We ran DFT (LDA) on rutile-structured TiO2 ((100) film at -0.5% biaxial strain, space group Pnnm, the ideal rutile cell's axes) (remark: the same calculation in r2SCAN+rVV10 missed its lab check; r2SCAN+rVV10 missed a lab check of how strain shifts anatase's soft mode; undoped rutile TiO2 comes out much too soft) and found that its wavenumber of the soft transverse optical phonon polarised along a is 131 1/cm, its ω_soft (E ∥ b) is 139 1/cm, its soft-mode wavenumber along c is 137 1/cm, its fraction of the a-axis ionic permittivity due to the soft mode is 0.97, its fraction of the b-axis ionic permittivity due to the soft mode is 0.97 and its proportion of the ionic dielectric response along c arising from the soft phonon is 1.

We ran r2SCAN+rVV10 on a (111)-oriented SrTiO3/CaHfO3 perovskite superlattice (3 and 1 cation planes in turn, stress-free, space group R3, pseudocubic axes a ≤ b ≤ c) (remark: this method missed its lab check; the cell is polar, so this may be a frozen ferroelectric's response; omits the quantum motion that keeps real SrTiO3 non-polar) and found that its wavenumber of the soft transverse optical phonon polarised along a is 167 1/cm, its ω_soft (E ∥ b) is 166 1/cm, its soft-mode wavenumber along c is 166 1/cm, its fraction of the a-axis ionic permittivity due to the soft mode is 0.35, its fraction of the b-axis ionic permittivity due to the soft mode is 0.16 and its proportion of the ionic dielectric response along c arising from the soft phonon is 0.40.